DFT results

CsKPb2Bi2 [Cm], point defect Sn_{Bi}, substitution level 1/12
functional: SOGGA
remark: doubtful: it includes the strain energy of another functional's geometry
ΔE_sub: 0.10 eV

WRu2Zn [P4/mmm], (110) surface, 4.3 Å film
functional: vdW-DF3-opt1
DOS near EF (about ±0.2 eV): 1.027 states/eV per atom

HfS [I41md], (100) surface, 11.8 Å film
functional: DFT-LDA
E_vac − E_CBM: 4.12 eV

SrAuAg2 [R3m]
functional: GGA-PBEsol
E_form: -0.31 eV/atom

CuSbS2 (110) surface [C2/c], 14.7-Å-thick slab
functional: HSE
theoretical lowest direct band-gap energy E_dir: 0.949 eV
measured: bulk CuSbS2 (Pnma): smallest direct gap = 1.6 eV (300 K, optical absorption)

Al10Ge2O19 [Cmc21], F substituting for O (site 15 of 15), 1 in 38
functional: r²SCAN+D3(BJ)
cell spin magnetic moment: 1 Bohr magnetons
max. atomic spin moment ms: 0.182 Bohr magnetons

D024 TiPt3 [P63/mmc], Zn substituting for Pt (site 2 of 2), 1 in 24
functional: r²SCAN+SOC
remark: doubtful: it includes the strain energy of another functional's geometry
ΔE_sub: 0.36 eV

Sr2Cu (101) surface [I4/mcm], 7.7-Å-thick slab
functional: HSEsol
remark: doubtful: it includes the strain energy of another functional's geometry
surface energy per unit area: 0.44 J m-2

MgAl2Se4 [I-4], point defect Sb_{Se}, substitution level 1/20
functional: GGA-PBEsol
cell spin magnetic moment: 1 Bohr magnetons
max. atomic spin moment ms: 0.316 Bohr magnetons

InB4P3Sb2 [Cm]
functional: rev-vdW-DF2
DOS near EF (about ±0.4 eV): 0.113 states/eV per atom

Zr5P2Se4 [C2/m], neutral point defect Vac_{Zr} (site 2 of 3), 33-atom simulation cell, with respect to the elemental phases
functional: rVV10
formation energy: 1.86 eV

Mg2Sc2Ir4B [I4/mmm], (101) surface, 4.7 Å film
functional: r²SCAN
mean nearest-neighbour (NN) spacing: 2.251 Å
distance between the top and bottom atomic planes of the slab: 3.337 Å
min. internuclear distance: 2.066 Å